First-principles data

SnO2 in P42/nmc, tetragonal / AM05 / hole conductivity effective mass (directional harmonic mean): 1.071 m₀
In2GaAl2P5 in R3m, rhombohedral, -1% biaxial strain in the (10-10) plane / PBEsol / calculated bandgap: 1.0 eV
ordered Sc0.875In0.125N in P2/m, monoclinic, at 3 GPa / PBE / a-axis length: 5.536 Å / b lattice parameter: 3.201 Å / lattice constant c: 10.59 Å / ρ_calc: 4.867 g/cm³ / mean nearest-neighbour (NN) spacing: 2.239 Å / minimum first-shell distance around Sc: 2.205 Å
Al3AsSb2 in P-4m2, tetragonal / PBE / electron effective mass: 0.11 m₀